DFT results

Calculations on silicon impurity at the CSL Σ5 (210)[001] symmetric tilt boundary in fcc iridium (one segregated atom for every 0.83 nm² of boundary) with r2SCAN (remark: not checked against measurements; the fracture surfaces are metastable) yield a solute energy at the most stable free-surface site on either side of the fracture, relative to substitutional solution in bulk Ir (negative = segregates) of -2.33 eV.

With r2SCAN, we obtain for S-segregated Ir(111)/TiN(001) coincidence interface (one solute per 1.02 nm² of interface, lattice-matched at 16:11 surface cells with a 4.3° twist, mismatch strain of 3.6% and 0.3% taken up by TiN) (remark: not checked against measurements; an idealized interface, with no sites tried inside the TiN) a ΔE_seg^s, bulk Ir substitutional site → TiN fracture surface (negative if segregation is favored) of -3.40 eV.